Calculated properties

r2SCAN meta-GGA run on Fr₂RbAsF₆ [Fm3̄m] finished: distance between the nearest arsenic and fluorine atoms = 2.06 Å, distance between the nearest rubidium and fluorine atoms = 2.69 Å, distance between the nearest francium and fluorine atoms = 3.37 Å
r2SCAN meta-GGA run on Ti₂MoC₃ [Pnma] finished: distance between the nearest molybdenum and carbon atoms = 2.08 Å, distance between the nearest titanium and carbon atoms = 2.14 Å
r2SCAN meta-GGA run on CsAgTiO₃ [C2/c] finished: distance between the nearest titanium and oxygen atoms = 1.72 Å, distance between the nearest silver and oxygen atoms = 2.08 Å, distance between the nearest cesium and oxygen atoms = 2.95 Å
r2SCAN+rVV10 run on BiNiSe [P3m1] finished: distance between the nearest nickel and selenium atoms = 2.38 Å, distance between the nearest bismuth and nickel atoms = 2.64 Å
r2SCAN meta-GGA run on ErPdSi [Pmmn] finished: distance between the nearest palladium and silicon atoms = 2.49 Å, distance between the nearest erbium and palladium atoms = 2.86 Å, distance between the nearest erbium and silicon atoms = 2.94 Å
r2SCAN meta-GGA run on Y₂CuZn [P4/mmm] finished: distance between the nearest yttrium and copper atoms = 3.01 Å, distance between the nearest yttrium and zinc atoms = 3.07 Å
r2SCAN meta-GGA run on La6Pd5Pt [Immm] finished: distance between the nearest lanthanum and palladium atoms = 3.12 Å, distance between the nearest lanthanum and platinum atoms = 3.14 Å
r2SCAN meta-GGA run on Ca₃Ag₄In [P4/mmm] finished: distance between the nearest silver and indium atoms = 3.06 Å, distance between the nearest calcium and silver atoms = 3.06 Å
r2SCAN meta-GGA run on Nd₃Ga₅O₁₂ [Ia3̄d] finished: distance between the nearest gallium and oxygen atoms = 1.86 Å, distance between the nearest neodymium and oxygen atoms = 2.42 Å
r2SCAN+U run on Ca₂VO₄ [P2₁/c] finished: distance between the nearest vanadium and oxygen atoms = 1.73 Å, distance between the nearest calcium and oxygen atoms = 2.28 Å
r2SCAN+rVV10 run on C₁₂H₁₈S₆ [R3̄] finished: distance between the nearest carbon and hydrogen atoms = 1.09 Å, distance between the nearest hydrogen and sulfur atoms = 1.36 Å, d_NN(C–C) = 1.40 Å
r2SCAN meta-GGA run on Y7Ru6Sn23 [P-3m1] finished: distance between the nearest ruthenium and tin atoms = 2.65 Å, d_NN(Sn–Sn) = 2.98 Å, distance between the nearest yttrium and tin atoms = 3.11 Å
r2SCAN meta-GGA run on Cr3FeRh4 [I4/mmm] finished: distance between the nearest chromium and rhodium atoms = 2.63 Å, distance between the nearest iron and rhodium atoms = 2.63 Å
r2SCAN meta-GGA run on CaPt₅Ga₂ [Immm] finished: distance between the nearest platinum and gallium atoms = 2.42 Å, distance between the nearest calcium and gallium atoms = 3.17 Å
r2SCAN meta-GGA run on CrCo₂Ni₅ [Pbam] finished: distance between the nearest cobalt and nickel atoms = 2.45 Å, d_NN(Ni–Ni) = 2.46 Å, distance between the nearest chromium and nickel atoms = 2.48 Å
r2SCAN+U run on Ca₂Co₃O₈ [P6₃mc] finished: distance between the nearest cobalt and oxygen atoms = 1.83 Å, distance between the nearest calcium and oxygen atoms = 2.13 Å
r2SCAN meta-GGA run on Ti₂Cu₃ [I4/mmm] finished: d_NN(Cu–Cu) = 2.52 Å, distance between the nearest titanium and copper atoms = 2.62 Å
r2SCAN+rVV10 run on LiBrO₃ [P2₁] finished: distance between the nearest bromine and oxygen atoms = 1.64 Å, distance between the nearest lithium and oxygen atoms = 1.90 Å
r2SCAN meta-GGA run on LaVSe3 [Pnma] finished: distance between the nearest vanadium and selenium atoms = 2.42 Å, distance between the nearest lanthanum and selenium atoms = 3.10 Å
r2SCAN meta-GGA run on Sr₂Ag₂Sn [P4/mbm] finished: d_NN(Ag–Ag) = 2.73 Å, distance between the nearest strontium and silver atoms = 3.13 Å, distance between the nearest silver and tin atoms = 3.21 Å
r2SCAN+rVV10 run on Sr₅Si₂As₆ [Pbam] finished: distance between the nearest silicon and arsenic atoms = 2.35 Å, distance between the nearest strontium and arsenic atoms = 3.04 Å
r2SCAN meta-GGA run on AgVO3 [P21/m] finished: distance between the nearest vanadium and oxygen atoms = 1.62 Å, distance between the nearest silver and oxygen atoms = 2.16 Å
r2SCAN meta-GGA run on NbRu₂Zn [Fm3̄m] finished: distance between the nearest niobium and ruthenium atoms = 2.66 Å, distance between the nearest ruthenium and zinc atoms = 2.66 Å
r2SCAN+rVV10 run on RbPuGeSe₄ [P1̄] finished: distance between the nearest germanium and selenium atoms = 2.33 Å, distance between the nearest plutonium and selenium atoms = 2.95 Å, distance between the nearest rubidium and selenium atoms = 3.36 Å